Simulation summary

* K2FeGeTe4 [I-42m]: PBEsol largest on-site spin moment 3.240 μB
* WTaTi [P3m1], Hf$_{Ta}$, 1 in 9: HSE06 mean density of states in a window of roughly ±0.4 eV centred on E$_{F}$ 0.775 states/eV per atom
* Sn$_{2}$InZr [P4/mmm]: PBEsol volume per atom 22.9 Å³/atom
* Co$_{2}$LaAsN [Cmcm]: HSEsol magnetization M 0.84 μ_B/atom
* Zn$_{3}$Au$_{2}$Rh [P4/mmm], (110) facet, 6.4 Å film: PBEsol electron work function 4.81 eV
* SnPt$_{5}$ [Cmmm], V$_{Sn}$ (q = 0), 36-atom cell, Sn-rich: MACE-MPA-0 (machine-learned potential) formation enthalpy 2.47 eV
* IrFeTi$_{2}$ [P4/mmm], Co$_{Fe}$, 1 in 8: r2SCAN mean density of states in a window of roughly ±0.4 eV centred on E$_{F}$ 0.581 states/eV per atom, spin polarization near E$_{F}$ 30.89 %, total magnetization of the cell 6.422 μB, largest on-site spin moment 1.768 μB
* Bi$_{2}$Sn$_{2}$Ca [R$\bar{3}$m], (10$\bar{1}$1) facet, 11.6 Å film: TM mean density of states in a window of roughly ±0.2 eV centred on E$_{F}$ 0.465 states/eV per atom
* TiHf$_{3}$N [Pm$\bar{3}$m]: r2SCAN volume per atom 17.5 Å³/atom
* CuSr$_{2}$Si [R3m]: r2SCAN mean density of states in a window of roughly ±0.2 eV centred on E$_{F}$ 0.630 states/eV per atom, Fermi velocity averaged over the Fermi surface 3.654 10⁵ m/s
* α-PbO$_{2}$, Gd$_{Pb}$, 1 in 8: PBE0 calculated largest gap near E$_{F}$ 1.060 eV, calculated highest occupied to lowest unoccupied eigenvalue gap 1.060 eV, total magnetization of the cell 6 μB, largest on-site spin moment 6.897 μB [observed: undoped PbO2 (β, P42/mnm): optical gap = 1.7 eV]
* Y$_{2}$TeS [P6$_{3}$/mmc], V$_{S}$ (q = 0), 32-atom cell, from the pure elements: r2SCAN+SOC (remark: doubtful: it includes the strain energy of another functional's geometry) formation enthalpy 5.24 eV
* FeTaZr$_{2}$ [P4mm]: PET-OMat-S (machine-learned potential) lowest Γ-point phonon frequency excluding acoustic modes (imaginary reported as negative) 78.10 1/cm
* NiCoRhIr [R3m]: PBEsol bulk modulus 277 GPa
* HfPtGa [P-62c], Sn substituting for Ga, 1 in 12: SevenNet-l3i5 (machine-learned potential) energy of substitution 0.40 eV
* Rh$_{2}$FeHf$_{3}$ [P4/mmm]: r2SCAN lowest Γ-point phonon frequency excluding acoustic modes (imaginary reported as negative) 64.01 1/cm
* SnAg$_{2}$Zr [Fm$\bar{3}$m]: HISS volume per atom 19.6 Å³/atom
* Cd2SnO4 [C2/m], (010) surface, 8.2 Å film: PBEsol electron affinity (EA) 5.09 eV
* Sn$_{2}$InPdBa, slab cut parallel to the (100) plane, about 10 Å thick (on the ordered crystal's own axes): r2SCAN calculated bandgap 0.00 eV
* RbInP [C2/m]: PBEsol (remark: doubtful) m$_{e}$* 0.21 m_e
* SnCuAg [F$\bar{4}$3m], (110) facet, 4.3 Å film: HSE12s calculated bandgap 0.00 eV
* In4GaAlSb6 [C2], Sn substituting for In (site 1 of 4), 1 in 12: HISS mean density of states in a window of roughly ±0.4 eV centred on E$_{F}$ 0.342 states/eV per atom
* FeCs$_{4}$O$_{3}$ [P$\bar{1}$], Au$_{Fe}$, 1 in 4: MS-PBEl calculated largest gap near E$_{F}$ 0.852 eV, calculated highest occupied to lowest unoccupied eigenvalue gap 0.852 eV
* Sr2Pd3Ge [R-3m], neutral Pd-on-Ge antisite, 24-atom cell, from the pure elements: SG4 formation enthalpy 0.28 eV
* Mo$_{2}$CaSrO$_{8}$ [I$\bar{4}$m2], V$_{O}$ (q = 0) (site 2 of 2), 36-atom cell: PBE0 calculated largest gap near E$_{F}$ 3.049 eV, calculated highest occupied to lowest unoccupied eigenvalue gap 2.937 eV
* Ag3PSe4 [P-43n], neutral O interstitial, 32-atom cell: LDA calculated highest occupied to lowest unoccupied eigenvalue gap 0.000 eV
* Sn$_{2}$Rh, slab cut parallel to the (101) plane, about 11 Å thick, with Ge for the outermost Sn: HSEsol mean density of states in a window of roughly ±0.2 eV centred on E$_{F}$ 0.406 states/eV per atom
* MgNiSi [P4/nmm], (100) surface, 5.8 Å film: LDA electron work function 4.56 eV
* CuTi$_{4}$Se$_{8}$ [I$\bar{4}$m2], C$_{i}$ (q = 0), 26-atom cell: r2SCAN maximum atomic displacement in the host lattice 0.997 Å
* Ti6Bi2As [P31m], neutral Bi vacancy, 27-atom cell, from the pure elements: PBEsol formation enthalpy 2.95 eV
* Zr3TaSe8 [R-3m], sheet, 1 layer: r2SCAN+D3(BJ) electron work function 5.07 eV
* Ba2Ir3O9 [I23], Ru substituting for Ir, 1 in 6: HSE06 mean density of states in a window of roughly ±0.4 eV centred on E$_{F}$ 0.258 states/eV per atom